K₂HgTe₂(010) surface in C2/m, 10.6-Å-thick slab by r2SCAN meta-GGA => ionization potential 4.8 eV
KNa₂VSe₄, slab model of the (100) surface, roughly 11 angstroms thick, using the ordered phase's crystallographic axes, outermost selenium atoms replaced by sulfur by DFT (PBEsol) => ionization potential 5.5 eV
CsYbS₂(112̄0) surface in R3̄m, 7.9-Å-thick slab by HSE06 hybrid DFT (remark: 4f levels left out) => ionization potential 4.8 eV
Li₂SrGeS₄(100) surface in I4̄2m, 13.0-Å-thick slab by r2SCAN meta-GGA => ionization potential 6.7 eV
K₂CdSiTe₄(100) surface in I4̄2m, 4.2-Å-thick slab by EV93 => ionization potential 4.8 eV
HgBiAs(112̄0) surface in P3m1, 6.1-Å-thick slab by DFT-LDA => ionization potential 4.6 eV
Cd₃S₂Se(101̄0) surface in P6₃mc, 3.6-Å-thick slab by HSE06 hybrid DFT => ionization potential 6.2 eV
B₅SbAs₄(112̄0) surface in R3m, 6.9-Å-thick slab by DFT (PBEsol) => ionization potential 5.1 eV
Cu₂AlBS₄(100) surface in I4̄, 12.7-Å-thick slab by DFT-LDA (remark: doubtful: the cells may differ in a second way, such as a distortion that only some of them made, so their differences needn't come from the stated change) => ionization potential 6.0 eV
Sr2AsCl in R-3m, (11-20) surface, 11.1 Å film by PBEsol+D3(BJ) => ionization potential 3.5 eV
ordered PdSe₀.₅S₁.₅(100) surface in P2₁, 5.8-Å-thick slab by r2SCAN meta-GGA => ionization potential 5.5 eV
GaAlP2 in C2/m, (100) surface, 6.4 Å film by DFT (PBEsol) => ionization potential 5.7 eV